{"formula": "silicon", "sg": "Fd-3m, No. 227", "case": "Cr_i at the core of the undissociated 60° dislocation, Burgers vector 1/2⟨110⟩, line along ⟨110⟩, glide plane (111), core structure: glide set, with a 5/7 ring and its core atoms paired along the line, one defect per 15.4 Å of line", "xc": "r2SCAN meta-GGA", "remark": "not checked against measurements", "transition level above the bulk valence band (+1/0, in the bulk) [eV]": 0.71}
{"formula": "silicon carbide", "sg": "P6_3mc, No. 186", "case": "V_Si at the Si core of the basal-plane 90° Shockley partial, 4H polytype, Burgers vector 1/3⟨1-100⟩, line along ⟨11-20⟩, glide plane (0001), core structure: glide set, with the single-period reconstruction, one defect per 12.3 Å of line", "xc": "r2SCAN meta-GGA", "remark": "not checked against measurements; a neighbour fills the vacancy at the core or in the bulk", "transition level above the bulk valence band (-2/-3, in the bulk) [eV]": 2.33}
{"formula": "gallium arsenide", "sg": "F-43m, No. 216", "case": "As vacancy at the Ga-core 30° Shockley partial, Burgers vector 1/6⟨112⟩, line along ⟨110⟩, glide plane (111), core structure: glide set, with its core atoms paired along the line, one defect per 16.0 Å of line", "xc": "r2SCAN meta-GGA", "remark": "not checked against measurements", "transition level above the bulk valence band (+1/-1, in the bulk) [eV]": 0.57, "transition level above the bulk valence band (-1/-3, in the bulk) [eV]": 0.81}